According to DFT-HSE06, Ba3MgMn6Cu2As6Te2 in P3m1 has a calculated E_gap of 0.65 eV.